{"formula": "Cp adsorbed on Ni/Si-terminated NiSi(111)", "xc": "RPBE//rev-vdW-DF2", "remark": "the same calculation in rev-vdW-DF2 missed its lab check", "formation energy ΔEf with respect to gaseous CH4 and H2 [eV]": 5.93}
{"formula": "gaseous InF2⁺", "case": "singlet, cation of: indium difluoride", "xc": "ωB97X-D3(BJ)", "zero-point energy [eV]": 0.108}
{"formula": "Ni at the Σ9 (114)[1-10] symmetric tilt grain boundary in bcc Mo", "case": "one solute atom per 0.84 nm²", "xc": "DFT-PBEsol", "remark": "the same calculation in r2SCAN missed its lab check", "E_seg,min (from a bulk Mo substitutional site, negative if bound) [eV]": -1.45}
{"formula": "clean (-111) surface of monoclinic ZrO2", "case": "ordered monolayer of the phosphonic acid C11H25O3P (R-PO(OH)2 → RPO3H* + H*, R = undecyl, H* on a surface anion), Γ = 2.25 molecules nm⁻², 1/cell", "xc": "BEEF-vdW on rev-vdW-DF2 geometries", "remark": "this kind of calculation missed its lab check; such changes were mostly too negative; protons moved, so the layer isn't quite the equation's product", "work function shift relative to the uncoated surface, from the vacuum potential step in the absence of band bending [eV]": -0.97}
{"formula": "an antiparallel bilayer of ZrSe2 in AbC CbA stacking", "case": "at -2% biaxial strain, sites lettered from the bottom, anions in capitals", "xc": "optB86b-vdW", "remark": "not checked against measurements; rough, as the gap is nearly or fully closed; sensitive to the choice of valence shells", "energy measured from that of the AbC AcB stacking sequence [meV per unit cell]": 68.96, "distance from the top atomic plane of the lower layer to the bottom atomic plane of the upper layer [Å]": 3.546}
{"formula": "the asymmetric 61.9° grain boundary (1 -5 5)/(-7 -1 1) (Σ17) in CsCl-type RhAl", "xc": "LAK + Landauer transport", "remark": "the same calculation in r2SCAN missed its lab check on pure metals' clean boundaries; a form of nearly equal energy has another resistance", "AR [fΩ m²]": 6.80, "mean reflection coefficient for electrons arriving from the (1 -5 5) grain [%]": 73.0, "mean reflection coefficient for electrons arriving from the (-7 -1 1) grain [%]": 75.5, "G/A (Landauer) [×10¹⁵ S/m²]": 0.1092}
{"formula": "atomic N adsorbed on bare Si0.5Ge0.5(100), with buckled dimers (p(2×2))", "case": "0.82 adsorbates per nm²", "xc": "r2SCAN+rVV10", "remark": "the gap nearly closes, so it's sensitive to the cell and method; one random arrangement of the alloy; a bond of the surface opens", "shortest bond from adsorbate N to surface Si [Å]": 1.71}
{"formula": "amorphous In-Ga-Zn oxide (In:Ga:Zn = 1:1:4)", "case": "Zn atom (bonded to 4 O; 3.50 Å from the defect) at interstitial H (charge -1; as H on metal; nearest metals Zn at 1.7 Å, Zn at 1.7 Å, In at 2.8 Å, Ga at 3.0 Å and Zn at 3.4 Å)", "xc": "HSE06 on r2SCAN geometries", "remark": "such values missed their lab check; a learned potential made the glass; usually not the lowest form at this charge; the sign means little, as η is near 1", "⁶⁷Zn quadrupolar coupling constant C_Q [MHz]": 22.1}
{"formula": "organosilica glass (SiCOH) with equimolar CH3 and Si (model composition Si22C22O33H66)", "case": "reaction Si-CH3 + H2 → Si-H + CH4 of one molecule with one Si-CH3 bond, attack at the Si of one SiO2C2 unit, 1.86 Å bond picked for low saddle-point energy, leaving C attached to 3 H and 1 Si at 110°, 111° and 112° to this bond", "xc": "PBE0-D3(BJ) on r2SCAN+rVV10 geometries", "remark": "the same calculation in r2SCAN+rVV10 missed its lab check on reaction energies; the glass is a bond-switching model", "reaction energy (relative to the gas-phase molecule and pristine glass, by-product in the gas phase, negative if exothermic) [eV]": -0.07}
{"formula": "monoclinic HfO2", "sg": "P21/c", "case": "vacancy of Hf, net spin 0 μB at charge -2 and 1 μB at charge -3, in a metastable form at charge -2", "xc": "HISS", "remark": "one charge is never the lowest (negative U); a lower electronic state was found; such values missed their lab check", "lattice relaxation energy in charge state -2, starting from the relaxed structure of charge state -3 [eV]": 3.03, "lattice relaxation energy in charge state -3, starting from the relaxed structure of charge state -2 [eV]": 5.03}
{"formula": "the reaction SiH3SiHSiH3* → SiH3SiH* + SiH3* on Si-terminated C54-TiSi2(111)", "xc": "r2SCAN+rVV10//rev-vdW-DF2", "remark": "the same calculation in rev-vdW-DF2 missed its lab check; the saddle has no imaginary mode on a rigid slab", "activation energy from the adsorbed reactant [eV]": 0.20}
{"formula": "4H-SiC", "case": "Na_i center, in the lowest-lying minimum on its diffusion path", "xc": "DFT-PBEsol", "remark": "not checked against measurements", "minimum principal component of the elastic dipole tensor, charge state +1, Fermi level at the valence band maximum (positive for expansion) [eV]": 9.5, "median eigenvalue of Pij for q = +1 and EF = Ev (positive = lattice expansion) [eV]": 18.7, "largest eigenvalue of the defect force-dipole tensor at charge +1, with the Fermi level at the valence band edge (positive when the defect expands the lattice) [eV]": 18.7}